Relaxed structures from a DFT study of these cases:
- C on O's site with added F near the interface of amorphous SiO2 on amorphous InGaZnO4
- C on O's site near the interface of amorphous SiO2 on amorphous InGaZnO4

They can include metastable forms and reference structures, such as a clean host or a free molecule. Learned potentials proposed many of the starting structures, and made any amorphous part.

A periodic cell (CFGa20In20O149Si35Zn20, net moment 1 μB), relaxed in r2SCAN:
246
Lattice="11 0 0 0 11 0 0 0 26.3236" pbc="T T T"
O 6.857 4.572 0.012
Si 9.302 10.097 0.09
O 4.734 10.331 0.081
O 7.609 9.993 0.16
O 9.749 0.577 0.379
O 6.712 1.924 0.414
Zn 0.458 5.816 0.547
O 1.544 7.513 0.509
Zn 8.845 2.174 0.607
O 4.618 3.779 0.584
Ga 6.279 0.186 0.734
O 2.159 2.521 0.725
O 2.087 10.439 0.827
In 5.393 5.833 0.95
O 9.559 6.075 0.965
O 6.614 7.52 1.176
O 9.994 9.084 1.183
In 8.625 7.595 1.892
Ga 0.942 8.763 1.887
Zn 3.029 3.896 1.983
O 9.088 3.317 2.136
O 1.123 4.782 2.148
In 1.968 1.033 2.211
O 6.105 10.809 2.503
O 4.334 5.426 2.721
Zn 4.695 9.381 2.694
Ga 10.75 3.652 2.806
O 2.768 8.471 2.82
O 0.013 7.519 3.078
O 6.032 2.875 3.174
O 0.771 10.246 3.188
O 0.471 2.035 3.253
O 3.575 10.954 3.334
Zn 7.903 2.57 3.43
O 3.172 2.561 3.473
O 8.188 8.558 3.67
Ga 5.615 4.544 3.805
Zn 0.893 5.963 3.844
Zn 3.721 7.024 3.763
Zn 7.524 10.337 3.812
O 7.072 5.67 3.908
In 5.115 1.219 4.044
Ga 2.325 9.841 4.133
O 8.608 0.919 4.154
O 5.185 8.253 4.278
O 10.47 4.586 4.445
In 10.691 0.644 4.606
In 10.015 8.244 4.771
Zn 6.909 7.44 4.871
O 2.469 6.159 4.975
Ga 2.63 2.195 5.208
In 8.508 4.965 5.327
O 6.324 10.917 5.295
O 1.761 0.572 5.431
O 4.86 4.576 5.494
O 7.388 3.202 5.574
O 2.691 9.055 5.712
O 10.108 10.007 5.766
O 8.699 6.966 5.856
O 4.297 1.812 5.964
Zn 5.159 9.374 5.951
O 0.288 7.174 6.119
O 10.208 1.93 6.232
Zn 10.977 3.716 6.223
In 8.023 1.224 6.286
O 1.974 3.571 6.326
Ga 3.242 4.987 6.282
Ga 2.027 7.545 6.524
Ga 5.778 3.538 6.777
O 6.304 7.981 6.918
O 9.582 4.787 7.24
In 2.174 10.529 7.283
O 3.3 6.461 7.417
Ga 10.062 6.67 7.449
O 6.282 1.873 7.572
O 4.352 10.116 7.579
Ga 4.699 0.933 7.746
Zn 10.017 9.935 7.695
O 6.669 4.927 7.767
O 8.006 10.674 7.862
O 4.154 3.933 7.983
Zn 5.396 6.574 8.026
Ga 7.547 8.814 7.994
Zn 10.582 1.723 8.207
O 1.752 8.645 8.213
O 9.293 8.187 8.265
O 0.434 0.007 8.398
O 2.934 1.262 8.383
O 8.71 2.206 8.395
Ga 2.583 3.064 8.507
Ga 8.092 3.976 8.584
O 0.514 6.187 8.676
O 0.76 3.223 8.838
Ga 7.225 1.147 9.219
In 2.36 7.031 9.424
O 5.346 0.582 9.618
Ga 10.978 4.71 9.581
O 4.558 7.475 9.599
O 6.942 8.844 9.739
O 9.141 4.95 9.789
In 4.902 9.517 9.803
O 6.902 3.107 9.915
Zn 5.108 3.823 9.957
Zn 1.038 9.669 9.959
O 3.311 3.081 10.358
O 3.199 5.691 10.73
O 2.977 10.113 10.724
O 10.407 10.293 10.791
O 7.915 0.527 10.862
In 3.171 1.12 10.91
In 8.515 9.425 10.96
O 5.998 5.429 11.075
O 1.464 8.095 11.171
O 0.495 4.995 11.339
Ga 8.602 5.72 11.34
O 9.712 2.586 11.509
Ga 4.59 6.644 11.482
Zn 2.374 4.232 11.623
O 9.264 7.373 11.581
Ga 10.486 0.899 11.692
In 7.672 2.421 11.783
O 1.221 1.579 11.891
C 6.873 5.211 12.125
O 5.643 2.332 12.22
O 4.713 8.42 12.15
In 0.248 6.935 12.411
Zn 10.798 3.76 12.679
In 2.682 9.008 12.78
O 7.559 9.319 12.848
F 6.854 6.564 12.853
O 3.558 0.993 13.027
O 4.304 5.646 13.202
O 9.859 0.031 13.316
Si 5.063 1.448 13.482
O 2.144 4.184 13.542
O 10.008 5.485 13.549
O 5.907 0.054 13.642
O 2.042 6.923 13.575
Ga 5.712 9.132 13.619
Zn 7.872 0.101 13.664
Zn 8.532 7.92 13.739
O 10.439 8.41 13.77
O 1.313 10.315 13.828
O 8.121 2.046 13.95
In 5.814 4.216 13.907
In 1.745 1.643 13.977
Si 2.879 5.589 14.022
O 10.789 2.603 14.209
Si 10.768 9.942 14.154
O 3.963 9.222 14.553
O 5.067 2.481 14.702
Si 9.342 2.514 14.943
O 6.595 8.103 14.885
Si 9.632 5.416 15.141
O 8.911 4.008 15.433
O 8.562 6.642 15.4
O 6.207 5.405 15.477
O 3.226 5.616 15.598
O 10.25 10.11 15.691
Si 6.91 6.78 15.762
O 2.136 1.844 15.915
O 10.93 5.585 16.078
Si 3.991 9.626 16.139
O 9.523 1.58 16.243
O 5.235 10.643 16.286
O 7.773 10.73 16.499
Si 9.361 0.032 16.676
O 2.659 10.363 16.676
O 4.302 3.701 17.079
Si 3.453 5.059 17.097
O 4.315 8.368 17.081
Si 2.406 0.91 17.172
Si 6.39 0.164 17.262
O 6.669 7.135 17.321
O 6.221 1.765 17.429
Si 0.455 5.455 17.606
O 1.946 4.833 17.688
Si 4.865 2.494 17.974
Si 5.213 7.383 17.993
O 3.694 1.38 18.059
O 4.288 6.059 18.074
O 1.149 0.956 18.188
O 0.49 6.962 18.214
O 9.816 10.77 18.191
O 10.425 4.546 18.468
O 6.338 10.476 18.727
Si 10.823 0.718 19.047
O 9.975 2.071 19.304
O 5.266 3.069 19.44
O 5.614 8.034 19.431
O 2.512 8.101 19.562
Si 1.062 7.376 19.661
Si 10.239 3.586 19.761
Si 5.758 9.585 19.936
O 0.21 0.035 20.447
O 0.061 8.404 20.413
O 4.232 9.955 20.354
O 3.055 4.032 20.452
O 1.246 6.043 20.545
O 0.58 3.539 20.651
Si 4.634 3.845 20.689
O 9.028 4.125 20.71
O 5.227 5.347 20.867
Si 3.23 8.793 20.852
Si 1.695 4.597 21.085
Si 0.508 9.702 21.293
O 6.633 9.794 21.268
O 3.947 7.623 21.732
O 2.067 9.525 21.699
O 4.891 3.007 22.046
Si 4.948 6.397 22.067
Si 8.755 3.959 22.297
O 6.403 6.967 22.435
O 7.479 3.013 22.543
O 1.841 4.741 22.684
O 10.724 9.8 22.676
O 8.82 8.026 22.847
Si 6.666 10.365 22.803
O 5.993 0.833 22.909
Si 6.041 2.432 23.02
O 10.108 3.422 22.998
O 8.46 5.398 23.045
O 8.247 10.592 23.129
Si 7.774 6.873 23.241
O 4.313 5.547 23.317
Si 9.356 9.46 23.414
O 5.994 9.357 23.847
Si 2.859 5.066 23.886
O 5.729 2.909 24.538
Si 10.535 3.441 24.57
O 2.324 6.364 24.715
O 0.703 2.353 24.822
O 2.922 3.704 24.775
O 7.517 6.925 24.85
O 9.667 9.404 24.99
O 2.957 0.927 25.127
O 2.826 9.103 25.075
O 10.883 4.933 25.153
O 9.1 3.182 25.32
Si 2.214 2.375 25.431
In 8.683 5.277 25.642
Si 2.74 7.588 25.698
In 6.149 8.475 25.656
Si 3.136 10.487 25.905
Si 5.923 3.237 26.11
O 4.289 7.281 26.173

A periodic cell (CFGa20In20O149Si35Zn20, charge -1), relaxed in r2SCAN:
246
Lattice="11 0 0 0 11 0 0 0 26.3236" pbc="T T T"
O 6.924 4.495 0.026
Si 9.359 9.981 0.133
O 7.667 9.895 0.175
O 6.761 1.813 0.342
O 9.826 0.451 0.446
O 4.679 3.686 0.547
O 1.527 7.418 0.529
Zn 8.878 2.043 0.565
Zn 0.471 5.682 0.609
Ga 6.314 0.089 0.709
O 2.173 2.455 0.707
O 2.236 10.434 0.798
In 5.391 5.729 0.937
O 9.566 5.921 0.98
O 6.647 7.386 1.131
O 10.004 8.92 1.203
In 8.634 7.439 1.897
Zn 2.94 3.8 1.997
Ga 0.865 8.547 1.992
In 1.909 0.925 2.194
O 9.015 3.092 2.154
O 1.019 4.623 2.224
O 6.027 10.652 2.444
O 4.222 5.304 2.644
Zn 4.57 9.252 2.689
Ga 10.632 3.484 2.879
O 2.652 8.327 2.857
O 5.955 2.688 3.049
O 0.75 10.155 3.077
O 10.911 7.321 3.152
O 0.43 1.899 3.331
O 3.106 2.416 3.427
O 3.512 10.793 3.351
Zn 7.845 2.36 3.474
O 8.144 8.416 3.632
Ga 5.491 4.343 3.696
O 6.955 5.446 3.828
Zn 3.589 6.86 3.769
Zn 7.388 10.143 3.799
In 5.04 1.074 3.972
Zn 0.71 5.724 3.986
O 8.58 0.628 4.162
O 5.092 8.075 4.205
Ga 2.212 9.746 4.184
O 10.261 4.377 4.502
In 10.639 0.42 4.61
Zn 6.762 7.257 4.737
In 9.852 7.952 4.869
O 2.348 6.025 5.008
Ga 2.539 2.088 5.176
O 6.163 10.729 5.237
O 1.76 0.411 5.372
O 7.293 2.84 5.39
O 4.704 4.415 5.356
In 8.193 4.794 5.483
O 2.692 8.84 5.692
O 10.781 9.582 5.653
O 8.382 6.848 5.801
O 4.273 1.781 5.864
Zn 4.974 9.225 5.941
O 1.809 3.451 6.238
O 0.087 6.76 6.218
In 7.933 0.972 6.311
O 10.097 1.588 6.326
Zn 10.798 3.422 6.261
Ga 3.172 4.843 6.329
Ga 1.849 7.36 6.478
Ga 5.614 3.257 6.577
O 6.048 7.88 6.963
O 9.45 4.529 7.219
O 8.389 10.038 7.158
O 6.729 4.6 7.282
In 2.03 10.305 7.257
O 6.149 1.583 7.503
O 3.148 6.34 7.472
Zn 10.23 9.615 7.517
O 4.192 10.046 7.59
Ga 4.445 0.867 7.668
Ga 10.059 6.254 7.702
O 3.955 3.757 7.807
Ga 7.453 8.627 7.873
O 2.668 1.191 8.036
O 1.346 8.401 8.025
Zn 5.047 6.865 8.257
Zn 10.336 1.467 8.406
O 8.438 2.033 8.431
Ga 2.278 2.909 8.439
Ga 7.947 3.886 8.479
O 8.784 7.423 8.501
O 0.357 10.803 8.472
O 0.459 3.064 8.786
O 0.344 5.804 8.974
Ga 6.741 1.429 9.332
In 2.071 6.954 9.468
O 6.883 9.378 9.502
O 4.952 0.766 9.623
O 6.44 3.31 9.707
Zn 4.658 4.148 9.692
O 4.03 7.843 9.65
O 8.811 4.925 9.784
In 4.769 9.711 9.925
Ga 10.627 4.285 10.007
O 6.178 6.386 9.993
O 3.005 3.07 10.184
Ga 8.038 6.597 10.161
Zn 0.936 9.915 10.246
O 3.445 5.574 10.524
O 10.297 10.776 10.807
O 7.549 0.882 10.907
In 8.403 9.887 10.925
O 2.842 10.353 10.928
O 9.829 2.816 11.134
O 1.326 8.159 11.081
In 3.342 1.341 11.274
Ga 4.771 6.81 11.253
O 8.912 7.741 11.286
Zn 2.22 4.304 11.521
In 7.309 2.86 11.627
O 0.368 5.056 11.583
Ga 10.64 1.308 11.819
O 4.883 8.703 12.014
O 1.363 1.927 12.059
O 5.207 2.228 12.107
F 7.461 5.771 12.254
In 0.28 7.028 12.491
Zn 9.854 4.203 12.746
In 2.8 9.119 12.802
C 7.862 4.478 12.866
O 7.64 9.678 12.852
O 4.643 6.051 12.971
Zn 8.486 7.876 13.262
O 9.967 0.382 13.362
O 2.589 4.372 13.434
O 2.248 7.057 13.421
O 3.438 1.089 13.495
O 10.289 8.646 13.457
Ga 5.872 9.306 13.55
Si 4.99 1.572 13.605
O 5.935 0.243 13.722
Zn 7.922 0.432 13.712
O 1.336 10.232 13.72
Si 3.281 5.82 13.828
O 10.001 6.028 13.85
Si 10.777 10.085 14.014
In 1.843 2.418 14.082
O 10.755 3.01 14.113
O 8.166 2.204 14.438
O 6.857 7.85 14.396
In 6.659 4.046 14.579
O 4.187 9.28 14.573
O 5.222 2.634 14.767
Si 9.534 2.727 15.146
Si 9.743 5.717 15.416
O 3.531 5.822 15.439
O 10.298 10.156 15.585
O 9.121 4.22 15.725
O 6.348 5.585 15.838
Si 7.066 6.995 15.782
O 8.689 6.82 15.956
O 2.034 2.351 16.081
Si 4.08 9.893 16.091
O 0.161 5.78 16.172
O 9.95 1.686 16.317
O 5.451 10.714 16.345
O 2.801 10.834 16.356
O 7.98 10.951 16.603
Si 9.595 0.131 16.654
O 4.559 3.93 17.04
Si 3.716 5.292 16.954
O 6.514 7.888 17.008
Si 2.506 1.248 17.123
O 4.05 8.743 17.228
Si 6.568 0.332 17.307
O 6.391 1.945 17.394
O 2.237 5.042 17.608
Si 0.72 5.576 17.66
Si 5.047 2.697 17.931
O 4.482 6.329 17.942
Si 5.166 7.778 17.893
O 3.85 1.621 17.975
O 10.106 10.779 18.142
O 1.397 1.041 18.286
O 0.69 7.051 18.342
O 10.735 4.584 18.5
O 6.443 10.734 18.818
Si 0.027 0.754 19.052
O 10.14 2.095 19.29
O 5.452 3.223 19.415
O 5.682 8.251 19.367
O 2.688 8.188 19.716
Si 10.418 3.608 19.75
Si 1.258 7.426 19.789
Si 5.878 9.755 19.968
O 3.16 3.965 20.419
O 0.348 0.059 20.47
O 4.377 10.101 20.502
O 1.46 6.054 20.609
O 0.24 8.414 20.568
O 0.702 3.54 20.715
Si 4.743 3.902 20.675
O 9.176 4.148 20.672
O 5.205 5.441 20.889
Si 3.389 8.919 20.99
Si 1.846 4.576 21.103
O 6.808 9.831 21.281
Si 0.648 9.768 21.375
O 2.205 9.643 21.818
O 4.104 7.748 21.873
O 5.029 3.039 22.011
Si 5.038 6.455 22.133
Si 8.881 3.958 22.254
O 6.537 6.944 22.428
O 7.6 3.014 22.488
O 2.009 4.692 22.696
O 10.822 9.876 22.736
O 8.942 8.032 22.85
Si 6.784 10.365 22.829
O 6.105 0.835 22.905
Si 6.165 2.437 22.984
O 10.205 3.394 22.984
O 8.595 5.391 23.022
Si 7.907 6.865 23.235
O 8.35 10.595 23.215
O 4.427 5.589 23.392
Si 9.465 9.459 23.454
O 6.103 9.325 23.835
Si 2.974 5.043 23.925
O 5.847 2.922 24.494
Si 10.613 3.373 24.558
O 2.37 6.312 24.742
O 0.795 2.296 24.777
O 3.015 3.669 24.795
O 7.623 6.885 24.839
O 9.765 9.327 25.025
O 3.058 0.897 25.078
O 2.838 9.04 25.074
O 10.939 4.858 25.169
O 9.178 3.079 25.299
Si 2.296 2.326 25.416
In 8.73 5.183 25.613
In 6.191 8.401 25.643
Si 2.743 7.542 25.737
Si 3.217 10.447 25.854
Si 5.996 3.163 26.088
O 4.293 7.245 26.23
O 4.829 10.244 26.272

A periodic cell (CFGa20In20O149Si35Zn20, net moment 1 μB), relaxed in r2SCAN:
246
Lattice="11 0 0 0 11 0 0 0 26.3236" pbc="T T T"
O 6.886 4.549 0.002
O 4.773 10.299 0.037
Si 9.329 10.077 0.115
O 7.637 9.973 0.179
O 9.783 0.55 0.437
O 6.732 1.891 0.41
O 1.552 7.481 0.521
Zn 8.848 2.141 0.607
O 4.652 3.753 0.58
Zn 0.46 5.781 0.587
Ga 6.289 0.156 0.735
O 2.171 2.5 0.727
O 2.13 10.437 0.809
In 5.414 5.803 0.944
O 9.554 6.023 0.99
O 6.653 7.473 1.157
O 10.007 9.035 1.185
In 8.644 7.564 1.91
Ga 0.92 8.705 1.918
Zn 2.999 3.879 1.976
In 1.906 0.997 2.199
O 9.045 3.223 2.182
O 1.069 4.725 2.185
O 6.055 10.768 2.493
O 4.3 5.4 2.68
Zn 4.623 9.363 2.719
Ga 10.697 3.599 2.849
O 2.717 8.446 2.839
O 10.956 7.463 3.09
O 0.742 10.238 3.134
O 6.001 2.825 3.155
O 0.453 2.003 3.325
O 3.516 10.919 3.336
O 3.143 2.53 3.438
Zn 7.861 2.473 3.475
O 8.166 8.545 3.673
Ga 5.552 4.492 3.779
Zn 3.663 6.981 3.759
O 7.014 5.61 3.884
Zn 0.797 5.893 3.912
Zn 7.407 10.279 3.868
In 5.04 1.193 4.012
O 8.56 0.814 4.229
Ga 2.247 9.835 4.161
O 5.143 8.201 4.268
O 10.373 4.508 4.478
In 10.642 0.597 4.661
In 9.957 8.164 4.801
O 2.417 6.119 4.938
Zn 6.837 7.386 4.867
Ga 2.558 2.204 5.164
In 8.409 4.919 5.34
O 6.165 10.875 5.283
O 1.755 0.553 5.393
O 4.765 4.566 5.441
O 7.285 3.129 5.565
O 2.654 8.995 5.71
O 8.577 6.939 5.826
O 10.604 9.822 5.764
O 4.257 1.881 5.915
Zn 5.041 9.296 5.981
O 0.195 6.982 6.098
O 10.102 1.826 6.326
O 1.868 3.547 6.275
Zn 10.868 3.617 6.316
Ga 3.163 4.974 6.289
In 7.923 1.217 6.36
Ga 1.896 7.511 6.519
Ga 5.635 3.487 6.72
O 6.215 7.928 6.957
O 9.464 4.737 7.205
In 1.987 10.472 7.249
O 3.067 6.399 7.435
Ga 10.015 6.565 7.503
O 8.186 10.471 7.456
O 6.131 1.812 7.609
Zn 10.049 9.789 7.637
O 4.247 10.134 7.573
Ga 4.499 0.956 7.657
O 6.575 4.884 7.652
O 3.992 3.89 7.894
Ga 7.529 8.805 7.898
O 2.737 1.247 8.209
O 1.572 8.601 8.175
O 9.226 8.073 8.263
Zn 10.338 1.634 8.384
Ga 2.376 3.023 8.421
Zn 5.645 6.594 8.352
O 8.464 2.208 8.466
O 0.314 10.974 8.463
Ga 7.936 4.009 8.592
O 0.545 3.22 8.731
O 0.433 6.105 8.733
Ga 6.804 1.471 9.412
In 2.309 6.95 9.399
O 4.348 7.622 9.508
Ga 10.799 4.654 9.639
O 6.854 9.102 9.605
O 5.011 0.718 9.686
O 8.98 5.053 9.702
In 4.772 9.605 9.726
Zn 4.802 4.084 9.832
O 6.583 3.288 9.956
Zn 0.912 9.611 9.972
O 3.083 3.044 10.235
O 6.31 6.16 10.383
O 3.493 5.542 10.627
O 2.85 10.086 10.726
O 10.315 10.311 10.843
O 7.572 0.667 10.891
In 3.102 1.107 10.909
In 8.366 9.622 10.939
Ga 8.042 6.028 11.015
O 1.399 7.979 11.086
O 9.762 2.425 11.273
O 0.454 4.958 11.348
Ga 4.805 6.714 11.324
Zn 2.291 4.255 11.529
O 9.022 7.502 11.552
Ga 10.586 0.88 11.795
O 1.28 1.571 11.944
In 7.709 2.552 11.877
O 4.773 8.465 12.066
C 8.122 4.633 12.347
In 0.141 6.921 12.357
Zn 10.252 3.888 12.547
O 5.735 2.672 12.677
In 2.71 8.943 12.704
O 7.576 9.478 12.887
O 3.592 1.11 12.979
O 4.569 5.704 13.16
O 9.934 0.05 13.397
O 2.167 6.89 13.416
O 2.454 4.176 13.462
Zn 8.519 7.885 13.548
Ga 5.77 9.159 13.545
O 5.916 0.119 13.643
Si 5.046 1.483 13.605
F 7.497 5 13.563
O 10.21 5.591 13.71
O 10.395 8.383 13.722
Zn 7.913 0.175 13.822
O 1.373 10.139 13.752
In 1.854 2.051 13.945
Si 3.078 5.643 13.899
O 10.8 2.726 14.045
O 8.194 2.053 14.128
Si 10.835 9.885 14.14
In 5.541 4.117 14.368
O 6.678 7.683 14.394
O 4.101 9.2 14.525
O 4.829 2.292 14.977
Si 9.491 2.55 14.994
Si 9.769 5.478 15.262
O 3.411 5.599 15.498
O 9.14 4.025 15.587
O 8.643 6.629 15.571
Si 6.996 6.742 15.698
O 10.371 10.028 15.707
O 6.289 5.327 15.762
O 2.002 2.069 15.94
Si 4.053 9.722 16.077
O 9.816 1.556 16.228
O 0.076 5.709 16.167
O 5.411 10.575 16.289
O 2.751 10.593 16.428
O 7.918 10.817 16.476
Si 9.535 0.024 16.66
O 6.6 7.535 17.049
Si 2.438 1.057 17.088
O 4.425 3.791 17.084
Si 3.58 5.151 17.06
O 4.144 8.517 17.141
Si 6.523 0.202 17.254
O 6.307 1.802 17.401
O 2.097 4.957 17.687
Si 0.583 5.531 17.675
Si 4.955 2.54 17.944
Si 5.216 7.571 17.895
O 3.755 1.465 17.967
O 4.428 6.17 17.99
O 1.265 0.943 18.198
O 9.933 10.762 18.195
O 0.577 7.019 18.318
O 10.583 4.568 18.514
O 6.465 10.566 18.745
Si 10.931 0.721 19.049
O 10.08 2.078 19.294
O 5.703 8.118 19.349
O 5.342 3.085 19.427
O 2.609 8.134 19.641
Si 10.337 3.587 19.775
Si 1.165 7.404 19.758
Si 5.862 9.641 19.922
O 3.117 4.006 20.439
O 4.342 10.006 20.373
O 0.307 0.052 20.462
O 0.172 8.416 20.533
O 1.357 6.045 20.602
O 0.652 3.531 20.701
Si 4.698 3.853 20.679
O 9.106 4.12 20.709
O 5.251 5.369 20.867
Si 3.34 8.855 20.903
Si 1.779 4.582 21.11
O 6.738 9.791 21.263
Si 0.616 9.751 21.352
O 4.065 7.682 21.775
O 2.183 9.601 21.751
O 4.962 3.015 22.035
Si 5.022 6.414 22.082
Si 8.824 3.965 22.295
O 6.497 6.952 22.419
O 7.538 3.033 22.547
O 1.936 4.707 22.705
O 10.817 9.857 22.729
Si 6.748 10.365 22.798
O 6.065 0.831 22.887
O 8.909 8.044 22.856
Si 6.105 2.43 23.009
O 10.16 3.413 23.013
O 8.549 5.408 23.046
O 8.324 10.609 23.134
Si 7.862 6.886 23.237
O 4.387 5.568 23.341
Si 9.435 9.482 23.429
O 6.08 9.351 23.839
Si 2.937 5.057 23.909
O 5.775 2.889 24.53
Si 10.579 3.428 24.584
O 2.372 6.342 24.733
O 0.753 2.345 24.819
O 2.986 3.693 24.798
O 7.579 6.927 24.843
O 9.712 9.412 25.009
O 3.007 0.92 25.117
O 2.843 9.08 25.077
O 10.914 4.921 25.173
O 9.145 3.158 25.335
Si 2.261 2.363 25.433
In 8.711 5.258 25.633
Si 2.758 7.573 25.718
In 6.186 8.457 25.652
Si 3.169 10.473 25.89
Si 5.954 3.212 26.104
O 4.31 7.279 26.203

A periodic cell (CFGa20In20O149Si35Zn20, charge +1), relaxed in r2SCAN:
246
Lattice="11 0 0 0 11 0 0 0 26.3236" pbc="T T T"
O 6.862 4.567 0.03
Si 9.302 10.1 0.095
O 4.724 10.319 0.099
O 7.607 9.988 0.172
O 9.747 0.575 0.415
O 6.702 1.919 0.422
Zn 0.45 5.819 0.542
O 1.543 7.51 0.517
Zn 8.835 2.172 0.591
O 4.616 3.785 0.584
Ga 6.274 0.18 0.736
O 2.151 2.521 0.725
O 2.076 10.429 0.833
In 5.389 5.832 0.933
O 9.547 6.075 0.965
O 6.599 7.524 1.176
O 9.994 9.078 1.181
In 8.609 7.602 1.871
Ga 0.938 8.769 1.877
Zn 3.031 3.891 1.973
O 9.089 3.305 2.129
In 1.956 1.035 2.204
O 1.119 4.782 2.151
O 6.09 10.81 2.508
O 4.338 5.435 2.712
Zn 4.674 9.39 2.689
Ga 10.742 3.658 2.8
O 2.77 8.475 2.826
O 0.02 7.527 3.081
O 6.026 2.873 3.171
O 0.76 10.251 3.186
O 0.483 2.053 3.277
O 3.56 10.955 3.338
Zn 7.896 2.575 3.416
O 3.183 2.548 3.453
O 8.181 8.562 3.654
Ga 5.615 4.546 3.794
Zn 0.893 5.963 3.835
Zn 3.722 7.023 3.763
Zn 7.509 10.34 3.811
O 7.07 5.678 3.897
In 5.095 1.226 4.043
O 8.592 0.924 4.149
Ga 2.311 9.846 4.135
O 5.181 8.263 4.282
O 10.426 4.615 4.418
In 10.675 0.644 4.594
In 10.006 8.245 4.756
Zn 6.901 7.448 4.856
O 2.461 6.173 4.974
Ga 2.597 2.194 5.181
In 8.481 4.978 5.338
O 6.314 10.928 5.298
O 1.737 0.564 5.433
O 4.856 4.595 5.468
O 7.374 3.215 5.561
O 2.683 9.066 5.715
O 10.076 10.01 5.749
O 8.685 6.979 5.849
O 4.255 1.784 5.96
Zn 5.153 9.377 5.956
O 0.279 7.199 6.117
O 10.185 1.938 6.21
O 1.901 3.591 6.198
Zn 10.947 3.728 6.171
In 8.004 1.249 6.274
Ga 3.22 4.963 6.284
Ga 2.027 7.541 6.498
Ga 5.737 3.561 6.783
O 6.295 7.985 6.929
O 9.583 4.801 7.234
In 2.176 10.539 7.283
O 3.29 6.484 7.404
Ga 10.062 6.679 7.443
O 6.264 1.909 7.569
O 4.34 10.122 7.58
Ga 4.705 0.935 7.748
Zn 10.014 9.952 7.677
O 4.038 3.964 7.824
O 6.662 4.926 7.758
O 7.997 10.684 7.848
Zn 5.394 6.544 8.03
Ga 7.546 8.817 7.993
Zn 10.595 1.754 8.171
O 1.743 8.658 8.221
O 9.296 8.202 8.251
O 0.428 0.029 8.38
O 2.944 1.264 8.437
O 8.711 2.215 8.366
Ga 2.622 3.08 8.553
Ga 8.065 3.973 8.594
O 0.51 6.197 8.673
O 0.795 3.231 8.846
Ga 7.254 1.127 9.206
In 2.377 7.027 9.401
O 5.395 0.563 9.597
Ga 10.97 4.715 9.565
O 4.579 7.457 9.603
O 6.956 8.842 9.742
O 9.132 4.945 9.79
In 4.917 9.508 9.806
Zn 1.019 9.614 9.931
O 6.966 3.062 9.952
O 3.337 3.067 10.393
Zn 5.204 3.541 10.488
O 2.991 10.076 10.71
O 7.969 0.504 10.84
O 3.171 5.71 10.751
O 10.42 10.256 10.783
In 3.045 1.081 10.874
In 8.522 9.403 10.981
O 6.003 5.363 11.136
O 1.468 8.079 11.17
O 0.475 4.992 11.329
Ga 8.62 5.701 11.36
O 9.757 2.572 11.502
Ga 4.6 6.618 11.477
Zn 2.353 4.251 11.62
O 9.268 7.366 11.582
Ga 10.478 0.862 11.682
In 7.748 2.354 11.816
O 1.202 1.555 11.885
O 4.723 8.396 12.147
O 5.675 2.369 12.177
C 6.899 5.219 12.188
In 0.253 6.93 12.413
Zn 10.815 3.76 12.691
In 2.687 8.969 12.78
F 6.854 6.582 12.853
O 7.568 9.323 12.869
O 3.556 1.056 12.971
O 4.309 5.607 13.203
O 9.854 0.014 13.308
Si 5.062 1.47 13.435
O 2.126 4.171 13.535
O 5.901 0.075 13.573
O 10.013 5.487 13.55
O 2.053 6.906 13.57
Ga 5.714 9.132 13.611
Zn 7.869 0.068 13.775
Zn 8.544 7.927 13.763
O 10.453 8.405 13.775
O 1.325 10.313 13.806
In 1.751 1.642 13.978
O 8.129 2.023 13.967
In 5.862 4.25 13.986
Si 2.883 5.567 14.023
Si 10.782 9.94 14.149
O 10.793 2.593 14.209
O 3.973 9.23 14.537
O 5.096 2.488 14.663
O 6.609 8.124 14.893
Si 9.353 2.515 14.954
Si 9.64 5.42 15.146
O 8.903 4.012 15.414
O 8.571 6.648 15.406
O 6.199 5.448 15.543
O 3.231 5.596 15.594
O 10.266 10.124 15.685
Si 6.927 6.818 15.796
O 2.159 1.848 15.906
O 10.938 5.575 16.079
Si 4.002 9.63 16.13
O 9.538 1.591 16.256
O 5.251 10.647 16.256
O 7.782 10.747 16.457
Si 9.373 0.038 16.677
O 2.668 10.367 16.66
O 4.314 3.696 17.075
Si 3.465 5.055 17.101
O 4.326 8.373 17.07
Si 6.397 0.164 17.247
Si 2.411 0.91 17.169
O 6.694 7.188 17.348
O 6.223 1.763 17.425
Si 0.466 5.455 17.612
O 1.958 4.834 17.691
Si 4.869 2.492 17.981
Si 5.218 7.397 18.002
O 3.697 1.377 18.059
O 4.307 6.062 18.062
O 1.141 0.951 18.165
O 0.502 6.965 18.211
O 9.808 10.771 18.193
O 10.432 4.547 18.468
O 6.347 10.46 18.704
Si 10.825 0.72 19.045
O 9.978 2.074 19.3
O 5.27 3.068 19.444
O 5.6 8.041 19.445
O 2.521 8.106 19.561
Si 1.071 7.38 19.66
Si 10.242 3.589 19.763
Si 5.758 9.595 19.934
O 0.22 0.038 20.441
O 3.056 4.029 20.448
O 0.068 8.406 20.41
O 4.234 9.971 20.35
O 1.254 6.044 20.541
O 0.581 3.54 20.653
Si 4.635 3.849 20.692
O 9.03 4.132 20.711
O 5.221 5.353 20.868
Si 3.235 8.803 20.852
Si 1.698 4.597 21.083
Si 0.512 9.705 21.29
O 6.636 9.811 21.264
O 3.952 7.636 21.738
O 2.071 9.531 21.699
O 4.891 3.015 22.051
Si 4.947 6.405 22.067
Si 8.756 3.965 22.297
O 6.404 6.97 22.437
O 7.48 3.02 22.545
O 1.844 4.742 22.683
O 10.723 9.806 22.671
Si 6.665 10.375 22.802
O 5.992 0.841 22.916
O 8.82 8.03 22.86
Si 6.043 2.44 23.021
O 10.111 3.428 22.998
O 8.462 5.4 23.059
O 8.245 10.598 23.133
Si 7.773 6.877 23.244
O 4.313 5.557 23.323
Si 9.357 9.469 23.413
O 5.989 9.367 23.846
Si 2.861 5.063 23.885
O 5.733 2.918 24.542
Si 10.533 3.438 24.568
O 2.318 6.351 24.729
O 0.698 2.348 24.826
O 2.922 3.698 24.774
O 7.509 6.926 24.855
O 9.672 9.422 24.991
O 2.955 0.922 25.139
O 2.819 9.098 25.08
O 10.876 4.928 25.163
O 9.092 3.179 25.312
Si 2.21 2.373 25.429
In 8.68 5.274 25.63
In 6.143 8.475 25.646
Si 2.734 7.583 25.699
Si 3.129 10.48 25.91
Si 5.923 3.236 26.113
O 4.286 7.282 26.174
